With Boltzmann equation in r²SCAN+U, we obtain for K2Cu3Ge5O14 in P-1 a share of the lattice thermal conductivity that is tunnelling between modes at 300 K by the Boltzmann equation in r2SCAN+U of 21.00 % and a mean width of the phonons, as a share of their frequency, at 300 K by the Boltzmann equation in r2SCAN+U of 3.30 %.
With Boltzmann equation in r²SCAN+U, we obtain for double perovskite Ba2ScSbO6 a share of the lattice thermal conductivity that is tunnelling between modes at 300 K by the Boltzmann equation in r2SCAN+U of 3.31 %, a ratio of the best direction's lattice thermal conductivity to the worst's at 300 K by the Boltzmann equation in r2SCAN+U of 1.00, a lattice thermal conductivity in its worst direction at 300 K by the Boltzmann equation in r2SCAN+U of 8.98 W/(m K), a mean width of the phonons, as a share of their frequency, at 300 K by the Boltzmann equation in r2SCAN+U of 1.45 % and a mean lattice thermal conductivity in r2SCAN+U at 300 K of 9.00 W/(m K).